Li2Mn4N3 (P2_1/c, monoclinic) was studied in r2SCAN, where its ρ_calc equals 4.71 g/cc, its energy relative to the most stable decomposition products equals 39 meV/atom, its atomization energy per atom equals 3.91 eV atom⁻¹ and its N(EF) equals 0.28 per eV per atom.
TaRe (Pm-3m, cubic) (compare: elements) was studied in PBEsol, where its GGA-PBEsol atomic volume equals 15.94 Å³/atom and its PBEsol formation energy equals -0.406 eV atom⁻¹.
Pd5PbAs (P4/mmm, tetragonal) was studied in r2SCAN, where its incompressibility equals 146 GPa.
vanadium(II) sulfide (P6_3/mmc, hexagonal) was studied in r2SCAN, where its incompressibility equals 97 GPa.
Within r²SCAN+U, NiAlW2O8 (P2, monoclinic) is found to have a ρ_calc of 7.76 g/cc and an energy relative to the most stable decomposition products of 38 meV/atom.
Within r2SCAN, MgHgO2 (R-3m, rhombohedral) is found to have a clamped-ion dielectric permittivity ε(∞) of 4.84, a lowest optical phonon frequency at Γ of 135 1/cm and a highest Γ-point phonon frequency including LO–TO splitting of 744 1/cm.
Sr6ZrO8 (Fm-3m, cubic) was studied in r2SCAN, where its incompressibility equals 93 GPa.
Within r2SCAN, Fe4Al3Ge (Pmmm, orthorhombic) is found to have an E_f of -0.14 eV atom⁻¹.
La2Pt2O7 (Fd-3m, cubic) was studied in r2SCAN, where its average volume per atom equals 13.3 Å³/atom.
Within r2SCAN, Nb2Pd3 (I4/mmm) is found to have a magnetic moment of 0.00 Bohr magnetons per atom.
Within r2SCAN, ZrTi2Al5 (I4/mmm, tetragonal) is found to have a magnetic moment of 0.00 Bohr magnetons per atom.
PtSi3P2 (P1) was studied in HSE06, where its average volume per atom equals 17.0 Å³/atom.
Within r²SCAN+DMFT at 600 K, paramagnetic, cobalt metatitanate (R3c, rhombohedral) is found to have a largest equal-time local moment along one axis in DMFT of 2.88 μ_B and a largest screened local moment along one axis from paramagnetic DMFT of 2.85 μ_B.
Within r2SCAN, the (11-22) facet of 6H hexagonal perovskite Ba3Cr2MoO9 is found to have a surface energy of 1.26 J/m2.
Ge3Te4 (R-3m) was studied in rev-vdW-DF2, where its ρ_calc equals 6.28 g/cc, its energy relative to the most stable decomposition products equals 29 meV/atom and its N(EF) equals 0.65 per eV per atom.
Within HSE06, sodium aluminium sulfate (C2/m, monoclinic) is found to have a computed smallest valence-to-conduction band separation at the same k-point of 8.19 eV.
The (001) surface of Ti5Sb (Cmmm) was studied in r2SCAN, where its surface energy equals 1.60 J/m2.
Within PBEsol+DMFT at 600 K with a fixed double counting, Fe2Co3Al (Cmmm, orthorhombic) is found to have a spectral weight on magnetic ions normalised to the total at the poorer edge of the DMFT energy gap, assigned 0 if there is no gap or a broad band sets it of 0.00 % and a mean long-time local moment on iron in dynamical mean-field theory of 2.45 μ_B.
Within HSE06, Ca3Hf2O7 (Cmcm, orthorhombic) is found to have a computed smallest valence-to-conduction band separation at the same k-point of 5.44 eV.
FeTe3O7Cl (P2_1/c, monoclinic) was studied in r²SCAN+U+rVV10, where its site magnetic moment (max.) equals 3.84 μ_B, its magnetization equals 0.00 T and its energy by which FM order is favored over the best competing order equals -22 meV per magnetic atom.
Within r2SCAN, the (201) facet of La5O2NS4 (C2/m, monoclinic) is found to have a surface energy of 0.69 J/m2.
Within diffusion Monte Carlo on cohesion (with LDA's fixed nodes), SrAl2As2O7 (R32, rhombohedral) is found to have an E_coh (DMC) of 5.41 eV atom⁻¹.
Within r2SCAN, pekovite (SrSi2B2O8) is found to have a G of 63 GPa and a Young modulus of 155 GPa.
Within r2SCAN, the (001) surface of CoTeO3 (Pnma) is found to have an ionization potential (IP) of 5.09 eV.